Calculated properties

| Crystal | Space group | System | Functional | Remark | Result |
|---|---|---|---|---|---|
| Mo(110) surface with a cyclopentadienyl adlayer | - | 1.75 nm² of surface per periodic cell | rev-vdW-DF2 | - | work function Φ at 4.0 nm⁻² 3.76 eV; mean net charge per adsorbate from Bader analysis, coverage 4.0 per nm² -1.01 e |
| an adlayer of atomic F on Si-terminated CoSi2(111) | - | 1.12 nm² cell | rev-vdW-DF2 | the surface itself rearranges; may be far too high, as forms that rebuild the surface were set aside | work function Φ at 16.1 nm⁻² 7.03 eV; mean net charge per adsorbate from Bader analysis, coverage 16.1 per nm² -0.83 e; work function Φ at 17.0 nm⁻² 7.05 eV; mean net charge per adsorbate from Bader analysis, coverage 17.0 per nm² -0.83 e |
| cubic Al1 Rh1 | Pm-3m | self-supporting film (orientation (111), thickness 1.12 nm), 13-layer slab, Al-terminated on both sides | PBEsol on rescaled r²SCAN geometries | this method missed its lab check on elements' work functions | work function 4.58 eV |
| Pd adatom on substrate-free graphene with a nanopore of four missing atoms (one C and its three nearest neighbours) | - | adsorption minimum, periodically repeated 68-atom sheet | r²SCAN+rVV10 | - | electron work function at the surface on the atom's side 4.49 eV |
| adlayer of EtCp on Ir(111) | - | 1.61 nm² of surface per periodic cell | rev-vdW-DF2 | - | work function Φ at 2.5 nm⁻² 3.64 eV; mean net charge per adsorbate from Bader analysis, coverage 2.5 per nm² -0.23 e; work function Φ at 3.1 nm⁻² 3.77 eV; mean net charge per adsorbate from Bader analysis, coverage 3.1 per nm² -0.24 e |
| an adlayer of N(CH3)2 on Si-terminated NbSi2(10-12) | - | 1.53 nm² cell | rev-vdW-DF2 | - | work function Φ at 0.7 nm⁻² 4.46 eV; mean net charge per adsorbate from Bader analysis, coverage 0.7 per nm² -0.72 e; work function Φ at 2.0 nm⁻² 3.68 eV; mean net charge per adsorbate from Bader analysis, coverage 2.0 per nm² -0.75 e; work function Φ at 3.3 nm⁻² 3.50 eV; mean net charge per adsorbate from Bader analysis, coverage 3.3 per nm² -0.75 e |
| initially bare TiN(100) with 5.6 N per nm² removed and 2 O put in place of each | - | simulation cell with a 0.71 nm² cross-section parallel to the surface | rev-vdW-DF2//r²SCAN+rVV10 | a rebuilt layer, which a real surface needn't reach | work function Φ 4.64 eV; shift in work function (ΔΦ) caused by the surface modification 1.46 eV |
| Cu(111) surface carrying 4.6 adsorbed fluorine atoms per nm², with no termination before adsorption | - | simulation cell with a 0.66 nm² cross-section parallel to the surface | rev-vdW-DF2//r²SCAN+rVV10 | r2SCAN+rVV10 missed its lab check on level shifts | work function Φ 5.79 eV; shift in work function (ΔΦ) caused by the surface modification 0.73 eV |
| fully strained (unrelaxed in-plane) epitaxial V layer on Cu(110) | - | 1 ML | r²SCAN+rVV10 | - | work function Φ 4.20 eV; min. distance, first deposited layer to substrate copper atoms 2.57 Å; Bader charge per atom in the first layer 0.58 e; size of the outermost atomic layer's Hirshfeld spin moment, per atom 2.74 μB; surface d-band center vs. E_F, top layer 0.65 eV |
| pseudomorphic Ni on Ti(0001) | - | 3 monolayers | r²SCAN+rVV10 | the slab's magnetism may be an artefact | work function Φ 4.26 eV; min. distance, first deposited layer to substrate titanium atoms 2.46 Å; size of the outermost atomic layer's Hirshfeld spin moment, per atom 0.82 μB; surface d-band center vs. E_F, top layer -1.35 eV |
| cubic Al1 Ir1 | Pm-3m | freestanding 1.84-nm-diameter nanowire oriented along the [110] direction, modeled as a periodic Al42Ir42 cell of 84 atoms | PBEsol on rescaled r²SCAN geometries | this method missed its lab check on elements' work functions | work function 4.50 eV |
| adlayer of Cp on Si-terminated Mo3Si(110) | - | 2.03 nm² of surface per periodic cell | rev-vdW-DF2 | - | work function Φ at 5.9 nm⁻² 3.80 eV; mean net charge per adsorbate from Bader analysis, coverage 5.9 per nm² -0.59 e |
| cubic Al1 Ni1 | Pm-3m | self-supporting film (orientation (110), thickness 1.21 nm), 6-atomic-layer slab, ordered F adsorption on the top side at a coverage of 8.6 × 10¹⁴ atoms/cm² | RPBE on rescaled r²SCAN geometries | this method missed its lab check on elements' work functions | electron work function W, mean of the top and bottom sides 4.89 eV |
| NiSi | Pnma | free-standing 1.84 nm thick (010) film, 11 atomic layers, with 3.5 O atoms/nm² adsorbed in an ordered layer on the top face | RPBE on rescaled r²SCAN geometries | this method missed its lab check on elements' work functions | electron work function W, mean of the top and bottom sides 4.76 eV |
| epitaxial Ta film lattice-matched in plane to single-layer WS2 | - | 1 ML | r²SCAN+rVV10 | - | work function Φ 4.68 eV; min. distance, first deposited layer to substrate sulfur atoms 2.38 Å; Bader charge per atom in the first layer 0.76 e; size of the outermost atomic layer's Hirshfeld spin moment, per atom 0.00 μB; surface d-band center vs. E_F, top layer 0.60 eV |
| Ru(0001) surface carrying 7.9 adsorbed fluorine atoms per nm², with no termination before adsorption | - | simulation cell with a 0.76 nm² cross-section parallel to the surface | r²SCAN+rVV10 | this method missed its lab check on level shifts | work function Φ 6.83 eV; shift in work function (ΔΦ) caused by the surface modification 1.75 eV |
| CN overlayer on Rh(211) | - | 1.07 nm² of surface per periodic cell | rev-vdW-DF2 | - | work function Φ at 5.6 nm⁻² 6.73 eV; mean net charge per adsorbate from Bader analysis, coverage 5.6 per nm² -0.56 e; work function Φ at 7.5 nm⁻² 7.20 eV; mean net charge per adsorbate from Bader analysis, coverage 7.5 per nm² -0.53 e; work function Φ at 8.4 nm⁻² 7.28 eV; mean net charge per adsorbate from Bader analysis, coverage 8.4 per nm² -0.52 e |
| one Sc atom on free-standing graphene with a single C vacancy | - | where it lands, in a periodic sheet of 71 atoms | r²SCAN+rVV10 | - | electron work function at the surface on the atom's side 3.70 eV |
| fully strained (unrelaxed in-plane) epitaxial Pt layer on W(100) | - | 1 ML | r²SCAN+rVV10 | the slab's magnetism may be an artefact | work function Φ 5.52 eV; min. distance, first deposited layer to substrate tungsten atoms 2.65 Å; Bader charge per atom in the first layer -0.76 e; size of the outermost atomic layer's Hirshfeld spin moment, per atom 0.01 μB; surface d-band center vs. E_F, top layer -3.00 eV |
| initially unpassivated RuAl(110) with bromine adsorbed to an areal density of 16.0 atoms/nm² | - | simulation cell with a 1.00 nm² cross-section parallel to the surface | r²SCAN+rVV10 | a rebuilt layer, which a real surface needn't reach; r2SCAN+rVV10's magnetism here may be an artefact; this method missed its lab check on level shifts | work function Φ 6.98 eV; shift in work function (ΔΦ) caused by the surface modification 2.15 eV |
| (112) facet of tetragonal MoSi2, Si-terminated, with adsorbed CHC | - | 1.24 nm² of surface per periodic cell | rev-vdW-DF2 | the surface itself rearranges; at best metastable in rev-vdW-DF2; a forced packing, past saturation; may be far too high, as forms that rebuild the surface were set aside | work function Φ at 14.5 nm⁻² 3.35 eV; mean net charge per adsorbate from Bader analysis, coverage 14.5 per nm² -1.41 e |
| cubic Al1 Co1 | Pm-3m | self-supporting film (orientation (110), thickness 0.8 nm), 4 monolayers | r²SCAN on rescaled PBEsol geometries | this method missed its lab check on elements' work functions | work function 4.92 eV |
| layer of SiH3 adsorbed on the silicon-terminated (021) face of C49-TiSi2 (indexed with a < c < b) | - | 1.36 nm² of surface per periodic cell | rev-vdW-DF2 | the surface itself rearranges | work function Φ at 8.1 nm⁻² 4.68 eV; mean net charge per adsorbate from Bader analysis, coverage 8.1 per nm² -0.09 e |
| an adlayer of atomic Cl on Si-terminated Mo5Si3(110) | - | 1.01 nm² cell | rev-vdW-DF2 | the surface itself rearranges | work function Φ at 14.9 nm⁻² 5.72 eV; mean net charge per adsorbate from Bader analysis, coverage 14.9 per nm² -0.61 e |